DFT results

Q: What does r²SCAN+rVV10 give for a single Al adatom at a close-packed step of Ir(100)?
A: The d_NN(Ir) at the step foot is 2.51 Å, the Bader net atomic charge at the bottom of the step is 1.74 e and the Hirshfeld spin moment, absolute value, at the step's foot is 0.00 μB.